Simulation summary

- CH2CNH adsorbed on Al-terminated NiAl(100): detailed balance with unit sticking on r²SCAN+rVV10//rev-vdW-DF2 (remark: the same calculation in rev-vdW-DF2 missed its lab check on binding energies) log10(k_des/s⁻¹) at 200 °C -19.8, log10(k_des/s⁻¹) at 300 °C -13.1, log10(k_des/s⁻¹) at 400 °C -8.5
- CH3Cl–MoSi2(110) adsorption system (tetragonal substrate, molybdenum/silicon surface termination): detailed balance with unit sticking on optB88-vdW//rev-vdW-DF2 (remark: the same calculation in rev-vdW-DF2 missed its lab check on binding energies) log10(k_des/s⁻¹) at 200 °C 7.8, log10(k_des/s⁻¹) at 300 °C 9.0, log10(k_des/s⁻¹) at 400 °C 9.9
- Al(CH3)F2 adsorbed on Al-terminated D023-ZrAl3(110): detailed balance with unit sticking on RPBE//rev-vdW-DF2 (remark: the same calculation in rev-vdW-DF2 missed its lab check on binding energies) log10(k_des/s⁻¹) at 200 °C 3.7, log10(k_des/s⁻¹) at 300 °C 6.1, log10(k_des/s⁻¹) at 400 °C 7.7
- AlCpCl2 adsorbed on Al-terminated Ni2Al3(10-11): detailed balance with unit sticking on rev-vdW-DF2 (remark: this method missed its lab check on binding energies) log10(k_des/s⁻¹) at 200 °C -8.9, log10(k_des/s⁻¹) at 300 °C -4.5, log10(k_des/s⁻¹) at 400 °C -1.5